diffusion of the Si self-interstitial along the coincidence interface of tetragonal WSi2(110) with Ta-terminated WC-type TaN(0001), matched at 4:9 surface cells, rotated by 0.2°, TaN strained by 3.1% and 2.3%
functional: r²SCAN
remark: this method missed its lab check; an idealized interface
energy of the defect at the boundary minus that of the same defect in bulk WSi₂: -2.77 eV